DFT results

LiSb3O4Cl2 in Amm2 by HSE -> B_0 50 GPa
YNiAl4Sn2 in R-3m, on the lattice of YNiAl4Ge2 by GGA-PBEsol -> calculated E_gap 0.0 eV
BaBiSe2F in P4/nmm, tetragonal, +1.5% uniaxial strain along [110], other dimensions held by HSE -> calculated min. direct gap 1.114 eV, total energy per atom referenced to zero strain 1.701 meV per atom, uniaxial stress σ (positive in tension) 1.440 GPa
Rh2I5Br in Cm by r2SCAN+rVV10 -> average Rh-site bond length (6 nearest neighbors) 2.641 Å
Pt4SiGe3 in Pm, monoclinic, -1% biaxial strain in the (100) plane by r²SCAN -> a-axis length 5.816 Å, b 3.635 Å, lattice constant c 6.040 Å, calculated density 13.35 g cm⁻³, mean NN distance 2.465 Å, shortest bond length from Pt to its first coordination sphere 2.401 Å
SrCF in C2/m, monoclinic by r²SCAN -> B_0 58 GPa
PO2 in P21/c, monoclinic by LDA -> calculated E_gap 4.6 eV
CNH6F in R3m, rhombohedral by HSE06+D3 -> electron effective mass 0.91 m₀
InAl3S4 (indium aluminum sulfide) in P63mc, hexagonal by r2SCAN+D3(BJ) -> V/N 23 Å3/atom
intermetallic Pd5Ag2Cu2Sn3 in Imm2, orthorhombic, +2.4% uniaxial strain along [001], other dimensions held by HISS -> electronic density of states near the Fermi level (within about 0.4 eV) 0.274 states/eV per atom
intermetallic LiTaPtZn in F-43m, cubic by N12 -> B_0 168 GPa
Au2ZnO4 (gold zinc oxide) in Fd-3m, cubic by v2-sregTM (remark: doubtful: a missing or small moment may come from starting with too little spin, or none) -> electronic density of states near the Fermi level (within about 0.4 eV) 1.056 states/eV per atom
C10H8Br2Cl2N2Pt in P-1, triclinic, at 1 GPa by r2SCANh -> calculated E_gap 2.9 eV
Si5Sn in Cmmm, orthorhombic by GGA-PBEsol -> lowest ω_opt(Γ) (< 0 if imaginary) -72.58 cm^-1
Mn2Ge (manganese germanide) in P63/mmc, hexagonal, +2.25% biaxial strain in the (0001) plane by WC -> electronic density of states near the Fermi level (within about 0.2 eV) 0.940 states/eV per atom, spin polarization ratio near the Fermi energy -13.36 %, largest atomic spin magnetic moment 2.258 μ_B, magneto-crystalline anisotropy energy per atom (positive values indicate an easy axis) 0.182 meV per atom, magnetocrystalline anisotropy energy density (positive for an easy axis) 2.288 MJ/m³, m_L (most magnetic element) 0.044 μ_B
Co2Pt5Ni3Si5 in R3m by PET-OMat-S (machine-learned potential) (remark: without LO-TO splitting) -> highest optical phonon frequency at Γ 381 cm^-1
Co3Ga2Al in I4/mmm by GGA-PBEsol -> a-axis length 4.003 Å, lattice constant c 17.04 Å, calculated density 8.352 g cm⁻³, mean NN distance 2.449 Å
ScBiS3 in R3c, -1% biaxial strain in the (0001) plane by SCAN+rVV10 -> calculated E_gap 1.8 eV
AsSeCl in P21/m, monoclinic by vdW-DF2 -> B_0 22 GPa
W2Zr3C5 (tungsten zirconium carbide) in R-3m, rhombohedral by r²SCAN -> a-axis length 3.241 Å, lattice constant c 39.23 Å, calculated density 9.791 g cm⁻³, mean NN distance 2.260 Å
MnB in Cmcm, +1.6% biaxial strain in the (010) plane, other dimensions held by HSE -> calculated E_gap 0.0 eV; vs experimental value: unstrained MnB (Pnma): band gap 0 eV (a metal, no gap)
MgBeZn4S6 (magnesium beryllium zinc sulfide) in Cm, monoclinic by r²SCAN -> harmonic mean of the directional hole effective masses 0.593 m₀
intermetallic CrNi3 in Pmmm, orthorhombic by r²SCAN -> electronic density of states near the Fermi level (within about 0.2 eV) 1.103 states/eV per atom, average Fermi velocity 2.160 10⁵ m/s, spin polarization ratio near the Fermi energy 12.03 %, largest atomic spin magnetic moment 2.443 μ_B
HfTi3N2 (hafnium titanium nitride) in P4mm, tetragonal, +0.75% uniaxial strain along [001] by r²SCAN -> V/N 13 Å3/atom
Zn2LaAuTe4 (zinc lanthanum gold telluride) in P2/m, monoclinic by GGA-PBEsol -> electronic density of states near the Fermi level (within about 0.2 eV) 0.297 states/eV per atom
BaCdSeTe in R3m, on the lattice of BaSrSeTe by HSE -> calculated E_gap 1.7 eV
intermetallic YLu2Sc3Pd6 in Immm, orthorhombic, +1% uniaxial strain along [001] by r²SCAN -> electronic density of states near the Fermi level (within about 0.4 eV) 0.600 states/eV per atom, total energy per atom referenced to zero strain 0.614 meV per atom, uniaxial stress σ (positive in tension) 0.992 GPa
LaY2B6 (lanthanum yttrium boride) in R-3m, rhombohedral, +3% biaxial strain in the (0001) plane by mBEEF -> electronic density of states near the Fermi level (within about 0.2 eV) 0.411 states/eV per atom, total energy per atom referenced to zero strain 13.88 meV per atom, average of the two in-plane principal stresses (tension taken as positive) 4.856 GPa
Sc4IrAg2Zn in R-3m by GGA-PBEsol -> enthalpy of formation -0.5 eV atom⁻¹
intermetallic CuAu5Ga2Bi2 in P3m1, trigonal by PET-OMat-S (machine-learned potential) -> second-order elastic constant C44 4.86 GPa, Poisson's ratio from the Hill-averaged bulk and shear moduli 0.426, v_L (polycrystal) 2.488 km s⁻¹, transverse sound velocity v_t of the polycrystalline aggregate 0.891 km s⁻¹, Debye characteristic temperature from elastic data 106.2 K
BaLi4P2 (barium lithium phosphide) in R-3m, rhombohedral by r²SCAN -> electron effective mass 0.46 m₀
LaCu2BiO2S2 in Cmm2, orthorhombic by SevenNet-0 (machine-learned potential) (remark: without LO-TO splitting) -> highest optical phonon frequency at Γ 497 cm^-1